Compound & Space group & System & Method & Result & expt. \\
\hline
Cd$_3$HgTe$_4$ & #215 & - & Stillinger-Weber (force field) & volume per atom 34 Å³/atom & - \\
Na2SnPbI6 & P4/mmm & - & PBE & calculated direct band gap 0.568 eV & - \\
h-MgO & P63/mmc & - & GW (G0W0 from PBE) & calculated direct band gap 5.626 eV & MgO (Fm-3m): band gap 7.8 eV (direct) \\
VWSe$_2$Te$_2$ & #187 & - & LDA & largest local spin magnetic moment μ$_{spin}$ 0.553 μB & - \\
Ca$_2$MnO$_3$F & #129 & - & PBE+U & net magnetic moment μ 0.6 Bohr magnetons per atom & - \\
Ni4N & Pm-3m & - & WC & density of states within about 0.2 eV of the Fermi energy 1.594 states/eV per atom; electron spin polarization in an energy window around E$_F$ -51.11 %; largest local spin magnetic moment μ$_{spin}$ 0.670 μB & - \\
HfTi$_2$VO$_8$ & #47 & -3% uniaxial deformation along [001], cell otherwise fixed & PBEsol & density of states within about 0.4 eV of the Fermi energy 0.228 states/eV per atom; electron spin polarization in an energy window around E$_F$ 92.43 %; largest local spin magnetic moment μ$_{spin}$ 0.988 μB; E$_{strain}$ 15.51 meV per atom; uniaxial stress (tension positive) -15.60 GPa & - \\
In$_6$SbAs$_2$P$_3$ & #157 & biaxially strained by +2% in the (0001) plane & PET-MAD-S 1.6 (machine-learned potential) & E$_{strain}$ 8.035 meV per atom; average in-plane stress (tensile positive) 2.232 GPa & - \\